DFT results

Compound & Method & Remark & Terrace migration energy for hopping, upper terrace [eV] & E$_a$ for hopping along the step foot [eV] & E$_{ex}$ for descent of the step (from the upper edge) [eV] & Schwoebel barrier for exchange at the step edge (descent saddle less terrace saddle) [eV] \\
\hline
isolated Cr adatom at the B-type step (triangular microfacet) on Pt(111) & RPBE & the same calculation in r2SCAN+rVV10 missed its lab check on barriers & 0.156 & 0.329 & 0.380 & 0.286 \\